{"compound": "CdCa2Ge", "space_group": "Fmmm", "method": "vdW-DF-cx", "density of states within about 0.4 eV of the Fermi level [states/eV per atom]": 0.396}
{"compound": "polydymite (Ni3S4)", "method": "r²SCAN", "density of states within about 0.4 eV of the Fermi level [states/eV per atom]": 0.583}
{"compound": "Zr2Al3C4", "space_group": "P63/mmc", "system": "+1% uniaxial strain along [11-20]", "method": "PBE", "density of states within about 0.4 eV of the Fermi level [states/eV per atom]": 0.114, "energy relative to the unstrained cell [meV/atom]": 1.251, "uniaxial stress, positive in tension [GPa]": 3.453}
{"compound": "Al7NiPt2Ru4", "space_group": "P4mm", "system": "+1.2% uniaxial strain along [110]", "method": "PBEsol", "density of states within about 0.4 eV of the Fermi level [states/eV per atom]": 0.449, "energy relative to the unstrained cell [meV/atom]": 1.713, "uniaxial stress, positive in tension [GPa]": 3.468}
{"compound": "Al3Hf3C5", "space_group": "P63/mmc", "system": "+1% biaxial strain in the (0001) plane", "method": "PBEsol", "density of states within about 0.4 eV of the Fermi level [states/eV per atom]": 0.085, "energy relative to the unstrained cell [meV/atom]": 3.720, "mean in-plane stress, positive in tension [GPa]": 4.978}
{"compound": "Ti3CN2", "space_group": "C2/m", "system": "Immm order", "method": "LDA", "density of states within about 0.4 eV of the Fermi level [states/eV per atom]": 0.356}
{"compound": "Cr4ZrMo3N8", "space_group": "Cm", "system": "-1.2% uniaxial strain along [010]", "method": "PBEsol", "density of states within about 0.4 eV of the Fermi level [states/eV per atom]": 0.545, "energy relative to the unstrained cell [meV/atom]": 1.989, "uniaxial stress, positive in tension [GPa]": -5.632}
{"compound": "PtMnSe2", "space_group": "P-3m1", "method": "PBEsol", "density of states within about 0.4 eV of the Fermi level [states/eV per atom]": 0.627, "largest spin moment on one atom [μB]": 4.148}
{"compound": "D88 Zr5Si3", "method": "PBE", "density of states within about 0.4 eV of the Fermi level [states/eV per atom]": 0.547}
{"compound": "SnVS4", "space_group": "Imma", "method": "PBEsol", "density of states within about 0.4 eV of the Fermi level [states/eV per atom]": 0.487, "spin polarisation near the Fermi level [%]": 32.70, "largest spin moment on one atom [μB]": 0.753}
{"compound": "ReMo2TiTe8", "space_group": "P-6m2", "system": "at 1 GPa", "method": "optB88-vdW", "density of states within about 0.4 eV of the Fermi level [states/eV per atom]": 0.428}
{"compound": "Pt3Mn", "space_group": "P4/mmm", "system": "on the lattice of MnZn3", "method": "vdW-DF2", "density of states within about 0.4 eV of the Fermi level [states/eV per atom]": 0.859, "largest spin moment on one atom [μB]": 3.712, "expt.": "unstrained Pt3Mn (Pm-3m): ordered moment 3.6 μB (for Mn)"}
{"compound": "SbB2P3", "space_group": "Cmcm", "method": "LDA", "density of states within about 0.4 eV of the Fermi level [states/eV per atom]": 0.301}
{"compound": "Mo4Ta2CN5", "space_group": "P3m1", "system": "+1% biaxial strain in the (0001) plane", "method": "r²SCAN", "density of states within about 0.4 eV of the Fermi level [states/eV per atom]": 0.387}
{"compound": "InLiC12", "space_group": "P6/mmm", "method": "r²SCAN", "density of states within about 0.4 eV of the Fermi level [states/eV per atom]": 0.215}
{"compound": "Hf3ReS4Se4", "space_group": "P3m1", "system": "at 4 GPa", "method": "SCAN", "density of states within about 0.4 eV of the Fermi level [states/eV per atom]": 0.278, "spin polarisation near the Fermi level [%]": 5.58, "largest spin moment on one atom [μB]": 0.329}
{"compound": "SnTi2TaSe8", "space_group": "P2/m", "system": "at 1 GPa", "method": "PBE+D3(BJ)", "remark": "doubtful", "density of states within about 0.4 eV of the Fermi level [states/eV per atom]": 0.367}
{"compound": "NiCoRu2Si8", "space_group": "Cm", "method": "LDA", "density of states within about 0.4 eV of the Fermi level [states/eV per atom]": 0.296}
{"compound": "Zr3CN2", "space_group": "C2/m", "method": "rSCAN", "density of states within about 0.4 eV of the Fermi level [states/eV per atom]": 0.282}
{"compound": "Al3Mo4Sc2C3", "space_group": "Cmcm", "system": "-0.8% biaxial strain in the (001) plane", "method": "LDA", "density of states within about 0.4 eV of the Fermi level [states/eV per atom]": 0.558}
{"compound": "Al8Cu3Pt", "space_group": "C222", "system": "-3% biaxial strain in the (100) plane, other dimensions held", "method": "RPBE", "density of states within about 0.4 eV of the Fermi level [states/eV per atom]": 0.378}
{"compound": "BeVMn", "space_group": "Ama2", "system": "+1.5% biaxial strain in the (001) plane, other dimensions held", "method": "AM05", "density of states within about 0.4 eV of the Fermi level [states/eV per atom]": 0.858}
{"compound": "Al12Mo2NbTa", "space_group": "Pmmm", "system": "-3.6% uniaxial strain along [100]", "method": "PBEsol", "density of states within about 0.4 eV of the Fermi level [states/eV per atom]": 0.350, "energy relative to the unstrained cell [meV/atom]": 8.756, "uniaxial stress, positive in tension [GPa]": -5.161}
{"compound": "NiCoMo2P2", "space_group": "P-62m", "system": "at 4.5 GPa", "method": "PBE", "density of states within about 0.4 eV of the Fermi level [states/eV per atom]": 0.621}